crystal & space group & system & functional & remark & result & experiment \\
\hline
rubidium lithium iron chloride Rb₂LiFeCl₆ & P4/mbm & - & r2SCAN+U+rVV10 & - & largest site-resolved magnetic moment 3.97 μB; μ_0M_s 0.00 T; E(lowest non-FM order) − E(FM) -118 meV per magnetic atom & - \\
sodium yttrium bromide NaYBr₄ & P2/m & - & DFT (PBE) & - & G 2.3 GPa; Young's modulus E 6 GPa & - \\
Ca₂O₆TeZr & R3 & - & r2SCAN meta-GGA & - & density 4.78 g/cm3; E_coh per atom 5.61 eV/atom & - \\
cesium silver zinc arsenide Cs₃AgZn₂As₃ & P6̄2m & - & r2SCAN+rVV10 & - & formation energy per atom -0.5 eV/atom & - \\
copper scandium sulfide CuScS₂ & P3m1 & - & r2SCAN meta-GGA & - & computed bandgap energy 1.3 eV & - \\
Al₃AsP₂ & Cmc2₁ & - & HSE06 hybrid DFT & - & computed direct gap E_g^dir 2.88 eV & - \\
rock salt InN & Fm3̄m & compare: structure & DFT (PBE) & - & band-gap energy calculated with the Perdew–Burke–Ernzerhof functional 0.00 eV & InN (phase not stated): band gap 0.7 eV (typical value) \\
calcium zinc chromium oxide Ca₃ZnCr₈O₁₆ & P4̄m2 & - & r2SCAN+U & - & formation energy per atom -2.5 eV/atom & - \\
V2Be3B & P63/mmc & compare: mixture & BEEF-vdW against the same mixture & - & BEEF-vdW energy relative to the mixture of competing phases 93 meV/atom & - \\
KInF4 & Cmc21 & - & r2SCAN meta-GGA & - & density 3.67 g/cm3; decomposition energy ΔE_d (compound minus competing phases) 13 meV/atom; E_coh per atom 4.05 eV/atom & - \\
sodium lithium manganese sulfide NaLiMn₃S₄ & P4̄2m & - & r2SCAN meta-GGA & - & V/N 22 Å^3/atom & - \\
chromium molybdenum oxide CrMoO₄ & I4₁md & - & r2SCAN+U & - & density 5.53 g/cm3; decomposition energy ΔE_d (compound minus competing phases) -12 meV/atom & - \\
double perovskite La₂MgO₆Ti & - & - & derived from the RPA on formation and cohesion (on PBEsol's orbitals) & - & formation energy per oxygen atom in the random phase approximation -5.78 eV & - \\
EuAsO4 & I41/a & - & r2SCAN+rVV10 & the magnetic order is undecided & total magnetic moment per atom 0.0 μB per atom & - \\
potassium nickel antimonide K₂NiSb₂ & Cmcm & - & HSE06 hybrid DFT & - & computed direct gap E_g^dir 1.22 eV & - \\
CsIrF4 & P4/mbm & - & r2SCAN+rVV10 & - & formation energy per atom -2.1 eV/atom & - \\
intermetallic LaIr₂Sn₂ & P4/nmm & - & r2SCAN meta-GGA & - & formation energy per atom -0.7 eV/atom & - \\
strontium titanium fluoride SrTiF₆ & Fm3̄m & element: K & r2SCAN+U & - & average binding energy of interstitial K 2.23 eV/atom; average K intercalation voltage 2.23 V; ΔV/V_0 on K insertion 1.5 %; energy of the K-filled structure relative to competing phases 77 meV/atom; absolute value of the volume change per inserted potassium atom 2.4 Å3 & - \\
Ta5B3N & P21/m & - & r2SCAN meta-GGA & - & formation energy per atom -0.9 eV/atom & - \\
nickel indium chloride NiInCl₃ & I4/mcm & - & r2SCAN+U+rVV10 & - & V/N 22 Å^3/atom & - \\
O₂TeTm₂ & P3̄m1 & - & r2SCAN meta-GGA & 4f moments left out & total magnetic moment per atom 0.0 μB per atom & - \\
barium lanthanum copper sulfide BaLaCuS₃ & Pnma & - & r2SCAN meta-GGA & - & density 5.07 g/cm3; decomposition energy ΔE_d (compound minus competing phases) -52 meV/atom; E_coh per atom 5.12 eV/atom & - \\
O₂SeSr₄Te & P4mm & - & r2SCAN+rVV10 & - & formation energy per atom -2.6 eV/atom & - \\
intermetallic MgRhBe & Pnma & - & DFT (PBE) & - & density 5.50 g/cm3; E_coh per atom 4.05 eV/atom; Fermi-level density of states 0.35 per eV per atom & - \\